monoclinic Cr3NiAs4 in P2/m was studied in r2SCAN, where its average Bader charge of Cr equals 0.96 e, its average Bader charge of Ni equals 0.23 e and its average Bader charge of As equals -0.78 e.

Within r²SCAN+U+rVV10, rhombohedral K2MgMnCl6 in R-3m is found to have an average Bader charge of K of 0.90 e, an average Bader charge of Mg of 1.74 e, an average Bader charge of Mn of 1.45 e and an average Bader charge of Cl of -0.83 e.

HfTi2N3 in Immm was studied in r2SCAN, where its average Bader charge of Hf equals 2.16 e, its average Bader charge of Ti equals 1.78 e and its average Bader charge of N equals -1.91 e.

Hf5Sn2C3 in R-3m was studied in r2SCAN, where its average Bader charge of Hf equals 1.73 e, its average Bader charge of Sn equals -0.99 e and its average Bader charge of C equals -2.22 e.

Within r²SCAN+rVV10, monoclinic Ag2GeSbTe4 in P2/m is found to have an average Bader charge of Ag of 0.19 e, an average Bader charge of Ge of 0.43 e, an average Bader charge of Sb of 0.58 e and an average Bader charge of Te of -0.35 e.

TiIrPdAl in F-43m was studied in r2SCAN, where its average Bader charge of Ti equals 1.57 e, its average Bader charge of Ir equals -2.36 e, its average Bader charge of Pd equals -1.12 e and its average Bader charge of Al equals 1.91 e.

Within r2SCAN, orthorhombic Pt4B in Ccce is found to have an average Bader charge of Pt of -0.23 e and an average Bader charge of B of 0.91 e.

Within r2SCAN, tetragonal TiNbMoAl in P4mm is found to have an average Bader charge of Ti of 1.09 e, an average Bader charge of Nb of 0.28 e, an average Bader charge of Mo of -0.93 e and an average Bader charge of Al of -0.45 e.

Y5Si2Sb in I4/mcm was studied in r2SCAN, where its average Bader charge of Y equals 1.38 e, its average Bader charge of Si equals -2.21 e and its average Bader charge of Sb equals -2.21 e.

Within r2SCAN, cubic RuSe2 is found to have an average Bader charge of Ru of 0.41 e and an average Bader charge of Se of -0.20 e.

Within r2SCAN, YScRu4 in F-43m is found to have an average Bader charge of Y of 1.63 e, an average Bader charge of Sc of 1.58 e and an average Bader charge of Ru of -0.80 e.

Within r2SCAN, SrLaC4 in C2/m is found to have an average Bader charge of Sr of 1.54 e, an average Bader charge of La of 1.92 e and an average Bader charge of C of -0.86 e.

Within r2SCAN, Ti4CrAu3 in P4/mmm is found to have an average Bader charge of Ti of 1.26 e, an average Bader charge of Cr of -0.93 e and an average Bader charge of Au of -1.37 e.

Within r²SCAN+U+rVV10, MnSbF2 in R-3m is found to have an average Bader charge of Mn of 1.63 e, an average Bader charge of Sb of 0.04 e and an average Bader charge of F of -0.84 e.

Within r2SCAN, monoclinic Li5TaO5 in C2/c is found to have an average Bader charge of Li of 0.89 e, an average Bader charge of Ta of 2.85 e and an average Bader charge of O of -1.46 e.

monoclinic C10H7N3S2 in P2_1/m was studied in r²SCAN+rVV10, where its average Bader charge of C equals 0.16 e, its average Bader charge of H equals 0.09 e, its average Bader charge of N equals -0.94 e and its average Bader charge of S equals 0.27 e.

Within r2SCAN, orthorhombic ZrCuIn in Cmcm is found to have an average Bader charge of Zr of 1.17 e, an average Bader charge of Cu of -0.72 e and an average Bader charge of In of -0.45 e.

triclinic C36H28Fe3N10S2 in P-1 was studied in r²SCAN+rVV10, where its average Bader charge of Fe equals 1.01 e, its average Bader charge of C equals 0.07 e, its average Bader charge of N equals -0.87 e, its average Bader charge of H equals 0.10 e and its average Bader charge of S equals 0.16 e.

Within r2SCAN, monoclinic Sr2In5Sn4 in C2/m is found to have an average Bader charge of Sr of 1.36 e, an average Bader charge of In of -0.07 e and an average Bader charge of Sn of -0.59 e.

Within r2SCAN, La2Fe2Co15 in R-3m is found to have an average Bader charge of La of 1.41 e, an average Bader charge of Fe of 0.28 e and an average Bader charge of Co of -0.23 e.

tetragonal Nb4Ru4Ir in I4/mmm was studied in r2SCAN, where its average Bader charge of Nb equals 0.96 e, its average Bader charge of Ru equals -0.70 e and its average Bader charge of Ir equals -1.03 e.

Within r2SCAN, Li5Zn2Al2 in P-3m1 is found to have an average Bader charge of Li of 0.84 e, an average Bader charge of Zn of -1.68 e and an average Bader charge of Al of -0.41 e.

Within r²SCAN+U, rhombohedral TiSb3(PO4)6 in R3 is found to have an average Bader charge of Ti of 2.53 e, an average Bader charge of Sb of 3.10 e, an average Bader charge of P of 3.91 e and an average Bader charge of O of -1.47 e.

tetragonal ZrNb4Ru5 in P4/mmm was studied in r2SCAN, where its average Bader charge of Zr equals 1.53 e, its average Bader charge of Nb equals 1.14 e and its average Bader charge of Ru equals -1.21 e.